Simulation summary

Formula, Space group, Case, Method, Remark, Result
substitutional Sn at the Co site 3.0 Å below the Co/Si-terminated CoSi(100) surface, -, -, RPBE on rescaled rev-vdW-DF2 geometries, "the same calculation in rev-vdW-DF2 missed its lab check on pure metals; metastable, as a structure with a displaced host atom lies over 1 eV lower", "E_seg (vs. equivalent site 4.3 Å deep, negative when this site is preferred) -0.74 eV"
germanium (Ge), #227, "Na in an interstitial site at the coherent twin boundary with (111) twin plane, defect charge of +1", PBEsol on rescaled r2SCAN geometries (VASP), not checked against measurements, "ΔE_seg, most favourable site in the fault, negative values favouring segregation -0.518 eV"
AlAs, F-43m, "P on As's site at the antiphase boundary on (110), after sliding sideways from the ideal structure, charge 0", HSE06 on r2SCAN geometries, not checked against measurements; the reference site may not be converged, "ΔE_seg (site adjacent to the fault plane, nearest position, negative = segregation favored) 0.070 eV; segregation energy at the lowest-energy site near the fault (negative = bound) -0.034 eV"
gallium nitride (GaN), #186, "magnesium on the gallium site at the (10-10) inversion domain boundary (IDB*), defect charge of -1", PBEsol on r2SCAN geometries, not checked against measurements, "ΔE_seg (site adjacent to the fault plane, nearest position, negative = segregation favored) -0.092 eV"
AlN, P63mc, "Se on N's site at the I1 stacking fault on (0001), charge +1", r2SCAN, not checked against measurements, "dopant segregation energy at the site closest to the fault plane, taken from the side of the polar fault with the lower dopant energy, negative values meaning segregation is favored -0.031 eV; dopant segregation energy at the most favorable site near the fault, taken from the side of the polar fault with the lower dopant energy, negative values meaning segregation is favored -0.040 eV"
iridium (Ir), #225, La_Ir at the (111) intrinsic stacking fault, RPBE on r2SCAN geometries, not checked against measurements, "ΔE_seg (site adjacent to the fault plane, nearest position, negative = segregation favored) -0.413 eV"
Si, Fd-3m, "Pb on Si's site at the extrinsic stacking fault on (111), charge 0", PBEsol on rescaled r2SCAN geometries (VASP), not checked against measurements, "ΔE_seg (site adjacent to the fault plane, nearest position, negative = segregation favored) -0.003 eV; segregation energy at the lowest-energy site near the fault (negative = bound) -0.068 eV"
substitutional C at a site 2.2 Å below the Ti(0001) surface, -, -, BEEF-vdW on rescaled rev-vdW-DF2 geometries, "the same calculation in rev-vdW-DF2 missed its lab check on pure metals; magnetic, but relaxed without spin; a whole plane shifted sideways, so it may depend on the slab's size; metastable, as a structure with a displaced host atom lies over 1 eV lower; reference state: metastable, as a structure with a displaced host atom lies over 1 eV lower", "E_seg (vs. equivalent site 4.5 Å deep, negative when this site is preferred) -0.46 eV"
scandium trialuminide (Al3Sc), #221, "gallium on the scandium sublattice at an SISF on (111), displacement vector 1/3[-1-12]", RPBE on r2SCAN geometries, not checked against measurements, "ΔE_seg (site adjacent to the fault plane, nearest position, negative = segregation favored) -0.343 eV"
indium nitride (InN), #186, "yttrium on an indium site at an I2-type (0001) stacking fault, defect charge of 0", PBEsol on r2SCAN geometries, not checked against measurements, "ΔE_seg (site adjacent to the fault plane, nearest position, negative = segregation favored) 0.066 eV; segregation energy at the lowest-energy site near the fault (negative = bound) 0.007 eV"
zinc telluride (ZnTe), #216, "Mg_Zn at the (111) intrinsic stacking fault, defect charge of 0", r2SCAN, not checked against measurements, "ΔE_seg (site adjacent to the fault plane, nearest position, negative = segregation favored) -0.027 eV; change in fault energy per 1% of sites, estimated for a dilute random solid solution -0.3 mJ/m²"
copper (Cu), #225, Si substituting for Cu at the unstable stacking fault for 1/6[11-2] slip on (111), PBEsol on r2SCAN geometries, not checked against measurements, "ΔE_seg (site adjacent to the fault plane, nearest position, negative = segregation favored) -0.069 eV"
Pt, Fm-3m, interstitial He at the intrinsic stacking fault on (111), r2SCAN, "not checked against measurements; may be too low, as whole planes slid", "ΔE_seg, most favourable site in the fault, negative values favouring segregation -1.287 eV"
InP, F-43m, "Al on In's site at the antiphase boundary on (110), after sliding sideways from the ideal structure, charge 0", HSE06 on r2SCAN geometries, not checked against measurements; the reference site may not be converged, "ΔE_seg (site adjacent to the fault plane, nearest position, negative = segregation favored) 0.247 eV; segregation energy at the lowest-energy site near the fault (negative = bound) 0.080 eV"
ZnO, P63mc, "interstitial Cu at the I2 stacking fault on (0001), charge +1", HSE06 on r2SCAN geometries, not checked against measurements, "minimum segregation energy over sites in the planar fault, for the side of the polar fault on which the defect has the lower energy, negative if bound to the fault -0.221 eV"
rhodium (Rh), #225, V substituting for Rh at the unstable stacking fault for 1/6[11-2] slip on (111), RPBE on r2SCAN geometries, not checked against measurements, "ΔE_seg (site adjacent to the fault plane, nearest position, negative = segregation favored) 0.066 eV; segregation energy at the lowest-energy site near the fault (negative = bound) -0.115 eV"
B substituting for one Zr atom at a depth of 4.3 Å in Si-terminated ZrSi2(021), -, "axes c < a < b, B relaxes off the site", rev-vdW-DF2, "this method missed its lab check on pure metals; metastable, as a structure with a displaced host atom lies lower; reference state: a host atom moved far off its site; reference state: metastable, as the impurity lies lower away from the site", "E_seg (vs. equivalent site 4.6 Å deep, negative when this site is preferred) -0.44 eV"
nickel monoaluminide (NiAl), #221, "substitutional Mo on the Al sublattice at an anti-phase boundary on (110), 1/2[1-11] shift, after a sideways translation away from the ideal geometry", RPBE on r2SCAN geometries, not checked against measurements, "ΔE_seg (site adjacent to the fault plane, nearest position, negative = segregation favored) -0.321 eV"
carbon substituting for a single rhodium atom 0.8 Å beneath the silicon-terminated (011) surface of RhSi in the MnP structure, -, "off-site relaxation of C, indices for a cell with b < a < c", RPBE on rescaled rev-vdW-DF2 geometries, "the same calculation in rev-vdW-DF2 missed its lab check on pure metals; reference state: a whole plane shifted sideways, so it may depend on the slab's size", "E_seg (vs. equivalent site 3.3 Å deep, negative when this site is preferred) 0.04 eV"
Ge substituting for one Ir atom at a depth of 0.6 Å in Si-terminated IrSi(011), -, "off-site relaxation of Ge, indices for a cell with b < a < c", RPBE on rescaled rev-vdW-DF2 geometries, "the same calculation in rev-vdW-DF2 missed its lab check on pure metals; metastable, as the impurity lies lower away from the site; reference state: a whole plane shifted sideways, so it may depend on the slab's size", "E_seg (vs. equivalent site 3.5 Å deep, negative when this site is preferred) -1.13 eV"
ruthenium (Ru), #194, Ag_Ru at the (10-12) CTB, PBEsol on r2SCAN geometries, not checked against measurements; the reference site may not be converged, "E_seg at the tighter in-plane site of the fault, negative for binding 0.096 eV; segregation energy at the lowest-energy site near the fault (negative = bound) -0.493 eV"
silver (Ag), #225, Se_Ag at the (111) intrinsic stacking fault, r2SCAN (VASP), not checked against measurements, "ΔE_seg (site adjacent to the fault plane, nearest position, negative = segregation favored) -0.060 eV"
silicon carbide (SiC), #186, "Al_C at the (4,1) SF on (0001), 4H polytype, Zhdanov symbol read towards the Si-terminated face, charge state q = -1", PBEsol on rescaled r2SCAN geometries (VASP), not checked against measurements; uncertain by about 0.005 eV from the potential step across the fault, energy change on moving the guest from a bulk cubic site on its lower-energy side of the polar fault to the site nearest the fault plane (negative if bound) -0.052 eV; energy change on moving the guest from a bulk cubic site on its lower-energy side of the polar fault to the lowest-energy site near the fault (negative if bound) -0.145 eV
molybdenum (Mo), #229, Se substituting for Mo at the unstable stacking fault for 1/2[1-11] slip on (110), PBEsol on r2SCAN geometries, not checked against measurements; the reference site may not be converged, "ΔE_seg (site adjacent to the fault plane, nearest position, negative = segregation favored) -1.026 eV"